{"compound": "Zn6STeSe4", "space_group": "#12", "method": "r2SCAN", "⟨d⟩ from the Zn site to its 6 NNs [Å]": 2.684}